Simulation summary

r2SCAN predicts that Ga3Y6Mg2Si (I4mm, no. 107) ((001) in-plane biaxial strain of -2.4%) has a lattice constant a of 5.015 Å, a lattice constant c of 22.57 Å, a density of 4.794 g/cm³, a mean distance to the nearest neighbour of 3.082 Å, a shortest distance from Y to its first shell of neighbours of 3.027 Å and a longest distance from Y to its first shell of neighbours of 3.606 Å.
SevenNet-l3i5 (machine-learned potential) gives Pd3Si2 (R-3m, no. 166) a bulk modulus of 129 GPa.
HISS predicts that L12 MnNi3 (Pm-3m) (-1% uniaxial strain along [001]) has a theoretical band gap of 0.00 eV. Measurements on unstrained MnNi3 (ordered fcc, Pm-3m) find a band gap of 0 eV (metallic, no gap).
PBEsol gives Ga2AlAs3 (Cmc21) (remark: doubtful) a static dielectric constant of 13.7.
r2SCAN gives AlNiCo2 (P4/mmm, no. 123) (12 GPa) a density of states within about 0.2 eV of the Fermi level of 0.625 states/eV per atom, a mean Fermi velocity of 2.635 10⁵ m/s, a spin polarisation near the Fermi level of -68.28 % and a largest spin moment on one atom of 1.623 μB.
r2SCAN+SOC predicts that SnRh2Ba (R-3m, no. 166) (+0.75% uniaxial strain parallel to [0001]) has a density of states within about 0.2 eV of the Fermi level of 0.691 states/eV per atom, a mean Fermi velocity of 4.346 10⁵ m/s, an energy relative to the unstrained cell of 0.356 meV/atom and a uniaxial stress, positive in tension of 0.624 GPa.
r2SCAN predicts that GaNa3I4 (I4/mmm, no. 139) has a hole mass (harmonic mean over directions) of 0.341 m_e.
LDA predicts that Cu4Ag2AsPS8 (Pm, no. 6) has a theoretical band gap of 0.50 eV.
LDA gives In2Ge2Ga2Te3Se3 (Amm2) a density of states within about 0.4 eV of the Fermi level of 0.330 states/eV per atom.
r2SCAN predicts that InCuRh2B (P4/mmm, no. 123) has a formation energy of -0.32 eV per atom.
MS2 predicts that InZnMg (F-43m, no. 216) has a formation energy of -0.06 eV per atom.
PET-OMat-S (machine-learned potential) predicts that CuMo3 (P2/m, no. 10) has a lowest optical phonon at the zone centre (negative if imaginary) of 53.07 cm⁻¹.
LDA predicts that GaNi2Nb (P4/mmm, no. 123) has a formation energy of -0.36 eV per atom.
r2SCAN+rVV10 predicts that AgRhMg6 (I4/mmm, no. 139) has a density of states within about 0.2 eV of the Fermi level of 0.323 states/eV per atom.
PBEsol gives Al2RbKSe4 (Pm, no. 6) a formation energy of -1.08 eV per atom.
PBEsol predicts that In6AlN7 (I-4m2) has a volume of 14.7 Å³ per atom.
r2SCAN+D3(BJ) gives HgZn2CdSeTe3 (Cm, no. 8) ((001) in-plane biaxial strain of -1%) a volume of 29.5 Å³ per atom.
r2SCAN-L gives Zn3CdSe3Te (Pmm2, no. 25) a formation energy of -0.69 eV per atom.
HSE06 predicts that HgLi2SiSe2Te2 (Fmm2, no. 42) has a volume of 27.2 Å³ per atom.
PBEsol predicts that Cs6OTe2 (P-3m1, no. 164) has a mean electron effective mass of 0.30 electron masses.
PET-OMat-S (machine-learned potential) gives TiP4 (C2/m) a volume of 17.2 Å³ per atom.
r2SCAN gives YTi2Rh3 (P4/mmm) (on the lattice of YHf2Rh3) a density of states within about 0.2 eV of the Fermi level of 0.826 states/eV per atom.
r2SCAN gives NiAs-type scandium monotelluride (P63/mmc, no. 194) a bulk modulus of 66 GPa.
M05 predicts that ZnPb4TeSe4 (I4/m, no. 87) has a theoretical smallest direct gap of 2.208 eV.
LDA predicts that Cs2SbOCl5 (I4mm) (remark: doubtful) has a hole mass (harmonic mean over directions) of 7.234 m_e.
r2SCAN+D3(BJ)-ATM gives Al4ZnSb4S (R3m, no. 160) (shear strain of +2.25% between the [0001] and [1-100] directions) a theoretical smallest direct gap of 0.708 eV.
r2SCAN gives Ru3Nb2La (P4/mmm, no. 123) ((100) in-plane biaxial strain of +1.6%) a density of states within about 0.2 eV of the Fermi level of 0.622 states/eV per atom, an energy relative to the unstrained cell of 9.634 meV/atom and a mean in-plane stress, positive in tension of 5.208 GPa.
PET-MAD-S 1.6 (machine-learned potential) gives Mg5CaAs4 (P-3m1, no. 164) an elastic constant C44 of 31.80 GPa, a Poisson's ratio (Hill average) of 0.255, a longitudinal speed of sound in a polycrystal of 5.299 km/s, a transverse speed of sound in a polycrystal of 3.040 km/s and an elastic Debye temperature of 357.6 K.
r2SCAN predicts that cubic perovskite CsCaBr3 (Pm-3m) (-0.5% uniaxial strain along [001]) has an energy relative to the unstrained cell of 0.169 meV/atom and a uniaxial stress, positive in tension of -0.242 GPa.
PBEsol gives ordered Ba0.8Ca0.2Te (I4/mmm, no. 139) a volume of 39.9 Å³ per atom.
PBEsol predicts that ordered K2S0.5Se0.5 (R-3m, no. 166) (remark: doubtful) has a hole mass (harmonic mean over directions) of 2.962 m_e.
HSE06 gives W3Ge (Pm-3n, no. 223) (with the lattice vectors of Cr3Ge) a theoretical band gap of 0.00 eV.